Computed values

PBEsol gives ZrSnSrBaO6 (Pmmm) (remark: doubtful) an average electron effective mass of 0.40 m₀. MACE-MPA-0 (machine-learned potential) gives SnSiGe2 (P63mc) (-1.6% biaxial strain in the (0001) plane) a V/N of 25 A^3/atom. PBEsol gives Mo3W2Ta (Pm) (-0.75% uniaxial strain along [100]) a longest Mo–X distance (X = first-shell neighbor) of 3.215 Å and an average transverse strain of 0.237 %. PBE gives CoNi2Si6 (I4/mmm) (at 4.5 GPa) an electronic density of states near the Fermi level (within about 0.2 eV) of 0.139 states/eV per atom.